At the r²SCAN+rVV10 level, r-boron nitride (No. 160) (under biaxial strain of +2% in the (0001) plane) shows an energy relative to the unstrained structure of 23.25 meV per atom and a mean in-plane stress σ∥ (positive = tensile) of 20.72 GPa.

According to GGA-PBEsol, trirutile-type magnesium tantalate (under biaxial strain of +3% in the (001) plane) has an energy relative to the unstrained structure of 20.65 meV per atom and a mean in-plane stress σ∥ (positive = tensile) of 9.298 GPa.

According to vdW-DF2, anticotunnite lithium oxide (under biaxial strain of +1.2% in the (001) plane) has an energy relative to the unstrained structure of 1.187 meV per atom and a mean in-plane stress σ∥ (positive = tensile) of 1.831 GPa.

According to vdW-DF2, Ba4Hf3O10 (No. 139) (+2.25% shear deformation between [100] and [001]) has an energy relative to the unstrained structure of 1.624 meV per atom and a shear stress of 1.411 GPa.

At the GGA-PBEsol level, Mg2HfZrN4 (No. 10) (under biaxial strain of +1.2% in the (010) plane) shows an energy relative to the unstrained structure of 4.124 meV per atom and a mean in-plane stress σ∥ (positive = tensile) of 5.042 GPa.

According to PET-OMAD-S (machine-learned potential), Si5C (No. 187) (uniaxially strained by -3% along [1-100]) has an energy relative to the unstrained structure of 6.538 meV per atom and a σ (uniaxial, tension positive) of -4.276 GPa.

At the PET-OMAD-S (machine-learned potential) level, Sc4PSe3 (Pm-3m) (-2% biaxial strain in the (111) plane) shows an energy relative to the unstrained structure of 5.920 meV per atom and a mean in-plane stress σ∥ (positive = tensile) of -2.566 GPa.

According to SCAN+rVV10, MgPb2SnS4 (P2/m) (+1.2% uniaxial strain along [100]) has an energy relative to the unstrained structure of 0.620 meV per atom and a σ (uniaxial, tension positive) of 0.696 GPa.

According to r²SCAN+rVV10, Sc2InAlN4 (No. 6) (under biaxial strain of +1.5% in the (010) plane) has an energy relative to the unstrained structure of 3.855 meV per atom and a mean in-plane stress σ∥ (positive = tensile) of 3.302 GPa.

At the r²SCAN+D3(BJ) level, InGaSSe (No. 8) (under biaxial strain of -2.25% in the (001) plane) shows an energy relative to the unstrained structure of 5.806 meV per atom and a mean in-plane stress σ∥ (positive = tensile) of -1.753 GPa.

According to LDA, lithium hydride (No. 160) (under biaxial strain of -4.5% in the (0001) plane) has an energy relative to the unstrained structure of 15.21 meV per atom and a mean in-plane stress σ∥ (positive = tensile) of -6.549 GPa.

According to BEEF-vdW, SnGe5N8 (F-43m) (-1.6% biaxial strain in the (001) plane) has an energy relative to the unstrained structure of 5.561 meV per atom and a mean in-plane stress σ∥ (positive = tensile) of -5.066 GPa.

According to GGA-PBEsol, Pb2CdSnTe4 (No. 160) (uniaxially strained by +1% along [0001]) has an energy relative to the unstrained structure of 0.377 meV per atom and a σ (uniaxial, tension positive) of 0.392 GPa.

According to LDA, zinc telluride (No. 181) (uniaxially strained by +1.5% along [0001]) has an energy relative to the unstrained structure of 1.261 meV per atom and a σ (uniaxial, tension positive) of 1.113 GPa.

According to PET-MAD-S 1.6+D3(BJ) (machine-learned potential), Li3PTeSe3 (Cm) (+1.5% biaxial strain in the (100) plane, other dimensions held) has an energy relative to the unstrained structure of 2.200 meV per atom and a mean in-plane stress σ∥ (positive = tensile) of 0.969 GPa.

According to rev-vdW-DF2, 4H-tin disulfide (under biaxial strain of +1% in the (0001) plane) has an energy relative to the unstrained structure of 1.899 meV per atom and a mean in-plane stress σ∥ (positive = tensile) of 1.366 GPa.